Al₂Ni₃Y [Cmmm] by PET-OMat-S (machine-learned potential) -> wavenumber of the lowest-lying optical phonon at the Brillouin zone centre (negative if imaginary) 102.2 cm-1
Mg2RuH6 [Fm-3m], at 12 GPa by DD-RSH-CAM (remark: doubtful: the k-points may have missed a band edge, or a crossing of bands) -> calculated lowest direct bandgap 5.587 eV
AgSe₂Tm [P-42₁m] by MACE-MPA-0 (machine-learned potential) -> formation energy per atom -1.21 eV/atom
Co₄GeMn₂Si [P4/mmm] by MS0 (remark: doubtful: it includes the strain energy of another functional's geometry) -> formation energy per atom -0.52 eV/atom
CuNCO [P21/m], +0.75% biaxial strain in the (001) plane by r2SCAN+D3(BJ) (remark: doubtful) -> electron band mass 1.77 mₑ
NiSe₂ (nickel diselenide) [P6₃mc] by PBEsol+DMFT -> largest screened d-shell local moment in the paramagnetic phase 0.063 Bohr magnetons, largest unscreened (instantaneous) d-shell local moment 1.002 Bohr magnetons, effective mass enhancement 1.101
CaGe4O9 [C2], +1% biaxial strain in the (010) plane, other dimensions held by r2SCAN -> mean nearest-neighbour distance 1.813 angstrom, shortest O nearest-neighbour distance 1.749 angstrom, largest O–ligand distance in the first coordination shell 1.930 angstrom
Hf2N2Se [P63/mmc], -0.8% biaxial strain in the (0001) plane by r2SCAN -> mh* (harmonic average over directions) 0.410 mₑ, strain energy per atom 2.365 meV per atom, direction-averaged in-plane stress σip (positive for tension) -3.101 GPa
Ra2Sr2SiGe [P-4m2] by PBEsol -> elastic stiffness coefficient c44 6.75 GPa, Poisson's ratio from the Hill-averaged bulk and shear moduli 0.300, longitudinal acoustic velocity (polycrystalline average) 2.737 km s⁻¹, speed of sound (shear waves, polycrystal) 1.463 km s⁻¹, elastic-constant Debye temperature TD 141.7 K
BIn₃P₄ [R3m] by LDA -> density of states within about 0.2 eV of the Fermi energy 0.033 states/eV per atom
Co₄Fe₃Pt₃ [P3m1] by PBEsol -> magnetization M 1.58 Bohr magnetons per atom
HfTi4N5 [Immm] by GFN1-xTB (tight binding) -> cell volume per atom 9.3 A^3/atom
Ga₃Mg₂Mn [R-3m] by BEEF-vdW (remark: doubtful: it includes the strain energy of another functional's geometry) -> formation energy per atom -0.15 eV/atom
BaWPO6 [P312] by vdW-DF-cx -> cell volume per atom 13.9 A^3/atom
BaIrO₂ [Cmcm], biaxially strained by +2% in the (010) plane by PET-OMAD-S (machine-learned potential) -> strain energy per atom 6.021 meV per atom, direction-averaged in-plane stress σip (positive for tension) 2.701 GPa
Cd₃Mg₃S₄Se₂ [P3m1] by GLLB-SC -> mh* (harmonic average over directions) 0.557 mₑ
CoPd₂Sn₄ [C2/m], under biaxial strain of +3% in the (001) plane, other dimensions fixed by PET-MAD-S 1.6 (machine-learned potential) -> strain energy per atom 21.16 meV per atom, direction-averaged in-plane stress σip (positive for tension) 5.194 GPa
Ta2MoSe4Te2 [P3m1] by HSE06 (remark: doubtful: it includes the strain energy of another functional's geometry) -> formation energy per atom -0.73 eV/atom
AgCo₄Ni [P-6m2] by HSEsol -> magnetization M 1.50 Bohr magnetons per atom
LaYTi2O6 [P4/mmm] by r2SCAN -> calculated density 5.876 g/cm3, mean nearest-neighbour distance 2.100 angstrom, a-axis length 3.901 angstrom, c 7.792 angstrom, mean Ti-site bond distance (CN = 6) 1.950 angstrom
C₆H₁₂N₂PdS₄ [P-1] by EV93 (remark: doubtful) -> electron band mass 6.65 mₑ
AgCoO₂ (silver cobalt oxide) [R-3m] by LDA (remark: doubtful: it includes the strain energy of another functional's geometry) -> formation energy per atom -0.88 eV/atom
Ag₄AuIn₃ [P2/m] by WC -> density of states within about 0.2 eV of the Fermi energy 0.279 states/eV per atom
Br₆CaSr₂ [C2/m], ε_[001] = -1.5%, uniaxial by r2SCAN0 -> calculated E_gap 6.48 eV
Al₂CTi₆ [Fm-3m] by SevenNet-0 (machine-learned potential) (remark: without LO-TO splitting) -> top zone-centre optical mode 491 cm-1
paramontroseite vanadium dioxide, biaxially strained by -2.4% in the (010) plane by PBEsol -> magnetization M 0.33 Bohr magnetons per atom
Se₄Te₂V₃ [P3m1], non-spin-polarized by r2SCAN+D3(BJ) -> density of states within about 0.4 eV of the Fermi energy 0.841 states/eV per atom
Nb₂Ti [Cmcm], biaxially strained by +1% in the (100) plane by HSE06 -> calculated E_gap 0.00 eV
Pd9Ni2Au [P4/mmm], at 6 GPa by EAM (force field) -> cell volume per atom 14.0 A^3/atom
S₃Zr₂ [C2/m], under uniaxial strain of -2.25% in the [100] direction, other dimensions fixed by r2SCAN -> density of states within about 0.2 eV of the Fermi energy 0.454 states/eV per atom, strain energy per atom 5.485 meV per atom, longitudinal stress in uniaxial tension (+) or compression (−) -3.835 GPa
Al3Mo2Cu [P4/mmm], +2% biaxial strain in the (001) plane, other dimensions held by HSE06 -> density of states within about 0.2 eV of the Fermi energy 0.405 states/eV per atom, strain energy per atom 12.11 meV per atom, direction-averaged in-plane stress σip (positive for tension) 6.169 GPa
Ni₆Rh₃TaV₂ [C2/m] by r2SCAN+SOC -> density of states within about 0.4 eV of the Fermi energy 0.844 states/eV per atom